First-principles data

Task: estimate the DFT-r2SCAN result for Hf1 O12 Sn3 Zn4 (P1̄, no. 2).
Answer: density ρ 7.392 g/cm³, average distance from each atom to its closest neighbor 2.019 Å, cell length a 5.305 Å, lattice constant b 5.349 Å, unit-cell edge length c 7.821 Å and mean nearest-neighbour (NN) distance of hafnium for a coordination number of 6 2.077 Å

Q: What does HSE06+D3 give for As1 Bi1 Cl2 Te2 (Cm, no. 8)?
A: The density ρ is 5.492 g/cm³, the average distance from each atom to its closest neighbor is 2.712 Å, the cell length a is 26.74 Å, the lattice constant b is 4.043 Å, the unit-cell edge length c is 7.069 Å and the lattice angle β of the conventional cell is 105.1 °.

Task: estimate the DFT-r2SCAN result for Cd3 Hg3 S2 Se4 (P1, no. 1).
Answer: density ρ 6.503 g/cm³, average distance from each atom to its closest neighbor 2.594 Å, cell length a 7.440 Å, lattice constant b 7.444 Å, unit-cell edge length c 7.444 Å and mean nearest-neighbour (NN) distance of cadmium for a coordination number of 4 2.616 Å

Q: What does DFT-r2SCAN give for Co6BPb2 (Fm-3m)?
A: The density ρ is 10.84 g/cm³, the average distance from each atom to its closest neighbor is 2.186 Å, the cell length a is 7.815 Å and the mean nearest-neighbour (NN) distance of lead for a coordination number of 12 is 2.764 Å.

Task: estimate the DFT-PBEsol result for Al2 Fe1 Mn4 V1 (P4/mmm, no. 123) (remark: doubtful).
Answer: density ρ 6.827 g/cm³, average distance from each atom to its closest neighbor 2.459 Å, mean nearest-neighbour (NN) distance of iron for a coordination number of 8 2.450 Å and mean nearest-neighbour (NN) distance of vanadium for a coordination number of 8 2.485 Å

Q: What does DFT-r2SCAN give for Ag1 F2 H4 Sb1 (I4/mmm, no. 139)?
A: The density ρ is 3.825 g/cm³, the average distance from each atom to its closest neighbor is 1.866 Å, the cell length a is 5.156 Å, the unit-cell edge length c is 8.872 Å, the mean nearest-neighbour distance of F is 1.999 Å and the mean nearest-neighbour distance of H is 1.820 Å.

Q: What does DFT-PBEsol give for Cd1 Hg1 Se4 Zn2 (I4̄, no. 82)?
A: The density ρ is 6.239 g/cm³, the average distance from each atom to its closest neighbor is 2.495 Å, the cell length a is 5.895 Å, the unit-cell edge length c is 11.64 Å, the mean nearest-neighbour (NN) distance of mercury for a coordination number of 4 is 2.656 Å and the mean nearest-neighbour (NN) distance of zinc for a coordination number of 4 is 2.446 Å.

Task: estimate the DFT-PBEsol result for Al1 Bi4 In1 Se8 (P2/m, no. 10).
Answer: density ρ 7.363 g/cm³, average distance from each atom to its closest neighbor 2.728 Å, cell length a 7.469 Å, lattice constant b 3.938 Å, unit-cell edge length c 12.34 Å and lattice angle β of the conventional cell 90.55 °